Y2Mg2In [No. 65] / r2SCAN / average volume per atom 26.1 A^3/atom
ZrPtAg [No. 107] / r2SCAN / real part of the relative permittivity at 633 nm 9.7 / imaginary dielectric function ε_2(633 nm) 20
NiMnTe3 [No. 148] / r2SCAN / computed energy gap 0.00 eV
AcAg2F6 [C2/m] / r2SCAN / Ag 4d partial density of states at the Fermi level per eV per Ag atom 0.94 / Ac 6d partial density of states at the Fermi level per eV per Ac atom 0.019 / Ac 5f partial density of states at the Fermi level per eV per Ac atom 0.009 / F 2p partial density of states at the Fermi level per eV per F atom 0.15